Computed values

| Crystal | System | Method | Remark | Soft-mode frequency along the a axis [1/cm] | ω_soft (E ∥ b) [1/cm] | Soft-mode frequency (E ∥ c) [1/cm] | Soft-mode share of the a-axis lattice permittivity | Soft-mode share of the b-axis lattice permittivity | Proportion of the ionic dielectric response along c arising from the soft phonon |
|---|---|---|---|---|---|---|---|---|---|
| Sr-doped anatase TiO2 with 1 Sr on the Ti sublattice and 2 H at interstitial sites per 8 f.u. | stress-free P2 structure, lowest-energy arrangement identified, parent anatase axes, a ≤ b | PBEsol | the same calculation in r2SCAN+rVV10 missed its lab check | 249 | 249 | 249 | 0.10 | 0.10 | 0.14 |
| perovskite CaTiO3 | (001) film clamped to the lattice of SrRuO3, space group Pmn21, pseudocubic axes a ≤ b | r2SCAN+rVV10 | this method missed its lab check; the cell is polar, so this may be a frozen ferroelectric's response; r2SCAN+rVV10 missed a lab check of how strain shifts anatase's soft mode | 134 | 134 | 154 | 0.14 | 0.14 | 0.13 |
| rutile-phase TiO2 containing 1 Ga and 1 Ta in place of Ti atoms per 16 formula units | lowest arrangement found, stress-free, space group Fmmm, the ideal rutile cell's axes a ≤ b | PBEsol | the same calculation in r2SCAN+rVV10 missed its lab check; its symmetry isn't settled; undoped rutile TiO2 comes out much too soft | -10 | -10 | 25 | 0.91 | 0.91 | 0.86 |
| perovskite SrTiO3 with 1 Ba for Sr in 4 formula units | (001) film at +1% biaxial strain, space group Pmm2, pseudocubic axes a ≤ b | r2SCAN+rVV10 | this method missed its lab check; for one orientation of the dopants; the cell is polar, so this may be a frozen ferroelectric's response; r2SCAN+rVV10 missed a lab check of how strain shifts anatase's soft mode; omits the quantum motion that keeps real SrTiO3 non-polar | 119 | 119 | 99 | 0.19 | 0.19 | 0.56 |
| r-TiO2 (rutile phase) | 25% of the full epitaxial strain for a SnO2 substrate applied to a (111) film, C2/c symmetry, ideal rutile axes ordered a ≤ b | LDA | the same calculation in r2SCAN+rVV10 missed its lab check; its symmetry isn't settled; r2SCAN+rVV10 missed a lab check of how strain shifts anatase's soft mode; undoped rutile TiO2 comes out much too soft | 57 | 57 | 57 | 0.45 | 0.45 | 0.83 |
| Zr-substituted perovskite SrTiO3 (1 Zr on Ti sites per 4 formula units) | coherent (111) film in the P1 phase at +2% in-plane strain, pseudocubic frame with a ≤ b ≤ c | PBEsol | the same calculation in r2SCAN+rVV10 missed its lab check; for one orientation of the dopants; the cell is polar, so this may be a frozen ferroelectric's response; r2SCAN+rVV10 missed a lab check of how strain shifts anatase's soft mode; omits the quantum motion that keeps real SrTiO3 non-polar | 36 | 118 | 122 | 0.34 | 0.12 | 0.12 |
| perovskite-phase PbTiO3 | coherent (001) layer, biaxial misfit strain u_m = +3%, Amm2 phase, pseudo-cubic axes ordered a ≤ b | LDA | the same calculation in r2SCAN+rVV10 missed its lab check; functionals give different space groups; the cell is polar, so this may be a frozen ferroelectric's response; r2SCAN+rVV10 missed a lab check of how strain shifts anatase's soft mode | 49 | 49 | 72 | 0.88 | 0.88 | 0.74 |
| perovskite SrTiO3 with 1 Ce for Ti in 8 formula units | stress-free, space group R3, pseudocubic axes a ≤ b ≤ c | LDA | the same calculation in r2SCAN+rVV10 missed its lab check; the cell is polar, so this may be a frozen ferroelectric's response; omits the quantum motion that keeps real SrTiO3 non-polar | 167 | 167 | 167 | 0.12 | 0.12 | 0.12 |
| Al/Ta co-substituted anatase TiO2 with 2 Al and 2 Ta on the Ti sublattice per 8 f.u. | stress-free C222 structure, lowest-energy arrangement identified, parent anatase axes, a ≤ b | PBEsol | the same calculation in r2SCAN+rVV10 missed its lab check | 216 | 216 | 359 | 0.27 | 0.27 | 0.68 |
| perovskite (SrTiO3)_4 cell with Zn occupying 1 and Ta occupying 2 of the Ti positions | lowest-energy configuration found, zero stress, space group P-1, pseudocubic axes with a ≤ b ≤ c | LDA | the same calculation in r2SCAN+rVV10 missed its lab check; functionals disagree on whether it's polar; omits the quantum motion that keeps real SrTiO3 non-polar | 72 | 59 | 59 | 0.69 | 0.70 | 0.18 |
| Sr5Ti4O13 member of the Ruddlesden-Popper homologous series | (001) film at +3% biaxial strain, space group Cmc21, the ideal Ruddlesden-Popper cell's axes a ≤ b | r2SCAN+rVV10 | this method missed its lab check; the cell is polar, so this may be a frozen ferroelectric's response; r2SCAN+rVV10 missed a lab check of how strain shifts anatase's soft mode | 141 | 141 | 170 | 0.22 | 0.22 | 0.11 |
| Ba/Ta co-substituted anatase TiO2 with 1 Ba and 2 Ta on the Ti sublattice per 8 f.u. | stress-free P2 structure, lowest-energy arrangement identified, parent anatase axes, a ≤ b | PBEsol | the same calculation in r2SCAN+rVV10 missed its lab check | 104 | 104 | 251 | 0.17 | 0.17 | 0.33 |
| rock-salt MgO with 8 Sr for Mg in 16 formula units | one quasi-random cell, stress-free, space group P1, pseudocubic axes a ≤ b ≤ c | LDA | the same calculation in r2SCAN+rVV10 missed its lab check | 201 | 184 | 101 | 0.10 | 0.08 | 0.08 |
| anatase TiO2 with 4 interstitial H and 1 Ti vacancy in 16 formula units | most stable of the configurations tested, unstressed P-4 structure, axes as in ideal anatase with a ≤ b | PBEsol | the same calculation in r2SCAN+rVV10 missed its lab check | 224 | 224 | 246 | 0.22 | 0.22 | 0.11 |
| Be-doped rutile TiO2 with 1 Be replacing Ti and 2 interstitial H per 8 formula units | lowest-energy configuration in the search, zero-stress geometry, symmetry P1, a ≤ b along the parent rutile axes | r2SCAN+rVV10 | this method missed its lab check; the rutile cell is partly reconstructed; the cell is polar, so this may be a frozen ferroelectric's response; undoped rutile TiO2 comes out much too soft | 199 | 94 | 177 | 0.14 | 0.22 | 0.15 |
| rutile-type TiO2–GeO2 superlattice with (100) interfaces | 1 and 1 cation planes in turn, stress-free, space group Cmmm, the ideal rutile cell's axes | LDA | the same calculation in r2SCAN+rVV10 missed its lab check; undoped rutile TiO2 comes out much too soft | 248 | 248 | 122 | 0.52 | 0.52 | 0.77 |
| r-TiO2 (rutile phase) | (110) film at +3% biaxial strain, space group Ima2, the ideal rutile cell's axes a ≤ b | PBEsol | the same calculation in r2SCAN+rVV10 missed its lab check; the cell is polar, so this may be a frozen ferroelectric's response; r2SCAN+rVV10 missed a lab check of how strain shifts anatase's soft mode; undoped rutile TiO2 comes out much too soft | 82 | 82 | 82 | 0.40 | 0.40 | 0.19 |
| Zn-doped, O-deficient anatase TiO2 (2 Zn_Ti + 2 V_O in 8 f.u.) | stress-free P21 structure, lowest-energy arrangement identified, parent anatase axes, a ≤ b | r2SCAN+rVV10 | this method missed its lab check; the anatase cell is probably only metastable; the anatase cell is partly reconstructed | 437 | 123 | 239 | 0.17 | 0.27 | 0.10 |
| Ba-substituted perovskite SrTiO3 (1 Ba on Sr sites per 8 formula units) | stress-free, space group P1, pseudocubic axes a ≤ b ≤ c | LDA | the same calculation in r2SCAN+rVV10 missed its lab check; functionals disagree on how polar it is; the cell is polar, so this may be a frozen ferroelectric's response; omits the quantum motion that keeps real SrTiO3 non-polar | 43 | 30 | 30 | 0.87 | 0.19 | 0.30 |
| rutile TiO2 with 2 Y for Ti and 2 Cl for O in 8 formula units | lowest arrangement found, stress-free, space group Imma, the ideal rutile cell's axes a ≤ b | r2SCAN+rVV10 | this method missed its lab check; undoped rutile TiO2 comes out much too soft | 85 | 85 | 210 | 0.11 | 0.11 | 0.13 |
| perovskite-phase SrHfO3 | coherent (001) layer, biaxial misfit strain u_m = 0%, Pnma phase, pseudo-cubic axes ordered a ≤ b | LDA | the same calculation in r2SCAN+rVV10 missed its lab check; r2SCAN+rVV10 missed a lab check of how strain shifts anatase's soft mode | 190 | 129 | 190 | 0.19 | 0.24 | 0.19 |
| perovskite-phase KTaO3 | coherent (001) layer, biaxial misfit strain u_m = +1%, Amm2 phase, pseudo-cubic axes ordered a ≤ b | LDA | the same calculation in r2SCAN+rVV10 missed its lab check; the cell is polar, so this may be a frozen ferroelectric's response; r2SCAN+rVV10 missed a lab check of how strain shifts anatase's soft mode; the soft mode is very sensitive to the pseudopotentials | 70 | 70 | 146 | 0.54 | 0.63 | 0.73 |
| (001)-oriented rock-salt MgO/BeO superlattice | 2 and 1 cation planes in turn, stress-free, space group Cc, pseudocubic axes a ≤ b | PBEsol | the same calculation in r2SCAN+rVV10 missed its lab check; the rock-salt cell is probably only metastable; functionals give different forms of the rock-salt cell; functionals give different space groups | 232 | 303 | 365 | 0.12 | 0.21 | 0.38 |
| rutile cell of 12 TiO2 formula units with 2 Ti replaced with In and 1 O atom removed | most favorable arrangement found, cell and ions relaxed, space group Pm, axes referred to ideal rutile, a ≤ b | r2SCAN+rVV10 | this method missed its lab check; the rutile cell can't hold a distortion that may lower it; the cell is polar, so this may be a frozen ferroelectric's response; undoped rutile TiO2 comes out much too soft | 200 | 200 | 73 | 0.15 | 0.15 | 0.32 |
| rutile-type TiO2–SiO2 superlattice with (110) interfaces | 1 and 1 cation planes in turn, stress-free, space group Pmm2, the ideal rutile cell's axes a ≤ b | LDA | the same calculation in r2SCAN+rVV10 missed its lab check; the cell is polar, so this may be a frozen ferroelectric's response; undoped rutile TiO2 comes out much too soft | 243 | 243 | 130 | 0.44 | 0.44 | 0.22 |
| anatase TiO2 with 1 Sb for Ti and 1 N for O in 8 formula units | lowest arrangement found, stress-free, space group Cm, the ideal anatase cell's axes a ≤ b | LDA | the same calculation in r2SCAN+rVV10 missed its lab check | 253 | 255 | 323 | 0.47 | 0.47 | 0.22 |
| perovskite cell of 4 SrTiO3 units with co-substitution of 1 Sr by La and 1 Ti by Al | lowest-energy configuration found, (001) film under -1% biaxial strain, space group P2, pseudocubic axes with a ≤ b | PBEsol | the same calculation in r2SCAN+rVV10 missed its lab check; for one orientation of the dopants; r2SCAN+rVV10 missed a lab check of how strain shifts anatase's soft mode; omits the quantum motion that keeps real SrTiO3 non-polar | 92 | 42 | 144 | 0.13 | 0.31 | 0.41 |
| perovskite (BaTiO3)_8 cell with Y occupying 1 and Nb occupying 1 of the Ti positions | most stable configuration found, fully relaxed, monoclinic Cm, pseudocubic a ≤ b ≤ c | LDA | the same calculation in r2SCAN+rVV10 missed its lab check; the cell is polar, so this may be a frozen ferroelectric's response | 114 | 114 | 135 | 0.22 | 0.22 | 0.10 |
| rutile-type TiO2–SiO2 superlattice with (101) interfaces | fully relaxed P21/c cell, 2/1 cation-plane repeat, ideal rutile coordinate system | LDA | the same calculation in r2SCAN+rVV10 missed its lab check; undoped rutile TiO2 comes out much too soft | 181 | 210 | 242 | 0.26 | 0.62 | 0.43 |
| rutile TiO2 with 1 Y for Ti and 1 interstitial Li in 8 formula units | lowest arrangement found, stress-free, space group P1, the ideal rutile cell's axes a ≤ b | LDA | the same calculation in r2SCAN+rVV10 missed its lab check; the cell is polar, so this may be a frozen ferroelectric's response; undoped rutile TiO2 comes out much too soft | 198 | 198 | 130 | 0.11 | 0.19 | 0.34 |
| rutile cell of 8 TiO2 formula units with 2 Ti replaced with Y and 1 O atom removed | lowest arrangement found, (110) film clamped to the lattice of SnO2, space group Imm2, the ideal rutile cell's axes a ≤ b | r2SCAN+rVV10 | this method missed its lab check; for one orientation of the dopants; r2SCAN+rVV10 missed a lab check of how strain shifts anatase's soft mode; undoped rutile TiO2 comes out much too soft | 85 | 85 | 84 | 0.13 | 0.13 | 0.23 |
| Si-substituted anatase TiO2 (2 Si on Ti sites per 8 formula units) | SG C2/m, 1 SQS cell, unstressed, ideal-anatase axes a ≤ b | PBEsol | the same calculation in r2SCAN+rVV10 missed its lab check | 159 | 217 | 212 | 0.12 | 0.29 | 0.16 |